Computed values

DFT-r2SCAN gives neutral oxygen at an interstitial site (O_i) in Y4Si3 (space group I-43d) (calculated in a cell of 28 atoms) a greatest distance moved by any host atom of 0.351 angstrom.